With rev-vdW-DF2, we obtain for Ir(CH$_{2}$CHCH$_{2}$)(CO)$_{3}$(ads) on IrAl(110) with Al/Ir termination (remark: some starts fell apart, so it may be short-lived) a shortest bond from adsorbate Ir to surface Al of 2.54 Å, a shortest bond from adsorbate Ir to surface Ir of 2.86 Å, a shortest bond from adsorbate C to surface Ir of 2.01 Å, a longest Ir-C bond length within the adsorbate of 2.33 Å, a longest C-C bond length within the adsorbate of 1.51 Å and a longest C-O bond length within the adsorbate of 1.18 Å.